compound  symmetry  case  theory  remark  result
Co5Si3  P63/mcm  Fe substituting for Co (8-fold site), 1 in 20  HISS  doubtful: the cell isn't fully relaxed  density of states within about 0.4 eV of the Fermi energy 0.106 states/eV per atom; spin polarization near the Fermi level 85.20 %; cell spin magnetic moment 23 μB; largest local magnetic moment (spin contribution) 1.650 μB
Rb$_{4}$AuICl$_{2}$  P2/m, no. 10  -  r2SCAN+D3(BJ)-ATM  -  theoretical maximum bandgap in the neighbourhood of the Fermi energy 3.531 eV; theoretical ε(lowest unoccupied) − ε(highest occupied) 3.531 eV
Y$_{6}$As$_{2}$Sb$_{3}$Bi  P$\bar{1}$, no. 2  -  HSE  -  density of states within about 0.4 eV of the Fermi energy 0.091 states/eV per atom
InAl3As2P2  Pmm2  -  r²SCAN  -  calculated density 3.703 g/cc; average nearest-neighbor distance 2.421 Å; unit cell dimension a 4.017 Å; b-axis lattice constant 8.019 Å; c 5.674 Å; mean separation ⟨d⟩ between arsenic and its 4 closest neighbors 2.485 Å
TaNbRu$_{4}$Rh$_{2}$  Pmm2, no. 25  point defect Ir$_{\mathrm{Ru}}$ (site 4 of 4), site fraction 1/16  N12  -  density of states within about 0.4 eV of the Fermi energy 0.964 states/eV per atom
Ba$_{2}$HgAsSb  P$\bar{1}$, no. 2  neutral point defect V$_{\mathrm{Ba}}$ (8-fold site), cell size N$_{atoms}$ = 30  HSE  -  theoretical maximum bandgap in the neighbourhood of the Fermi energy 0.686 eV; theoretical ε(lowest unoccupied) − ε(highest occupied) 0.000 eV
ThCr2Si2-type GdIr$_{2}$Si$_{2}$  -  (100) surface plane, 4.0-Å-thick slab  GGA-PBEsol  not the ground state  surface formation energy 2.24 J m⁻²
La$_{2}$CuSi$_{2}$  C2/m, no. 12  (010) surface plane, 4.2-Å-thick slab  HSE  -  theoretical VBM–CBM gap 0.00 eV
Ga$_{2}$Sc$_{3}$InN$_{6}$  P1, no. 1  -  r²SCAN  -  CBM effective mass 0.35 mₑ
Pt$_{4}$GaSn  P4/mmm, no. 123  (101) surface plane, 10.2-Å-thick slab  r²SCAN  -  density of states within about 0.2 eV of the Fermi energy 0.323 states/eV per atom
La2Pd4As3Te  P-4m2  neutral As-on-Pd antisite (site 3 of 3), 30-atom cell  HSE  -  density of states within about 0.4 eV of the Fermi energy 0.351 states/eV per atom
Ti$_{2}$Co$_{3}$Ge  P6$_{3}$/mmc, no. 194  (10$\bar{1}$0) surface plane, 4.2-Å-thick slab  r²SCAN  -  electron work function 4.17 eV